Calculated properties

Crystal & Space group & System & Functional & Remark & Result \\
\hline
ordered Mg₀.₅Zn₀.₅Se & P-4m2, no. 115 & Fe incorporated on the Mg sublattice (Fe(Mg)) & r2SCAN+rVV10 with HSE06 band edges & - & zero-phonon line (ZPL) for electron capture at q = +1 1.88 eV; relaxation energy for electron capture in charge state +1 0.27 eV; mean energy of the phonons coupled to electron capture by a center of charge +1 27 meV; S (Huang–Rhys, lower bound) for e⁻ capture at q = +1 10.1; classical activation energy for non-radiative electron capture by a centre of charge +1 2.41 eV; photoluminescence peak energy for radiative recombination of a conduction-band electron with the defect in charge state +1 1.61 eV \\
ordered Mg₀.₁₂₅Cd₀.₈₇₅Te & F-43m, no. 216 & antisite Te on the Cd sublattice (Te(Cd)), site 4b at 0.5 0.5 0.5 & r2SCAN+rVV10 with HSE06 band edges & - & zero-phonon line (ZPL) for electron capture at q = +1 1.15 eV; relaxation energy for electron capture in charge state +1 0.36 eV; mean energy of the phonons coupled to electron capture by a center of charge +1 14 meV; S (Huang–Rhys, lower bound) for e⁻ capture at q = +1 25.5; classical activation energy for non-radiative electron capture by a centre of charge +1 0.45 eV; photoluminescence peak energy for radiative recombination of a conduction-band electron with the defect in charge state +1 0.80 eV \\
GaAs & - & Mo at an interstitial site (Moᵢ) & r2SCAN with HSE06 band edges & - & zero-phonon transition energy for hole capture by the q = 0 defect 0.78 eV; Franck–Condon relaxation energy on hole trapping by the 0 charge state 0.17 eV; mean phonon energy ħω for hole capture at q = 0 21 meV; Huang–Rhys factor (lower bound) for hole capture in the 0 charge state 8.1; classical activation barrier to radiationless hole capture at a centre of charge 0 0.54 eV; luminescence band maximum for radiative capture of a hole by the defect with charge 0 0.61 eV \\
La₃Mo₄O₁₆F & P-1, no. 2 & vacant F site (Va(F)) & r2SCAN with HSE06 band edges & further charges may be stable & zero-phonon transition energy for hole capture by the q = 0 defect 4.20 eV; Franck–Condon relaxation energy on hole trapping by the 0 charge state 1.27 eV; mean phonon energy ħω for hole capture at q = 0 72 meV; Huang–Rhys factor (lower bound) for hole capture in the 0 charge state 17.7; classical activation barrier to radiationless hole capture at a centre of charge 0 1.68 eV; luminescence band maximum for radiative capture of a hole by the defect with charge 0 2.93 eV \\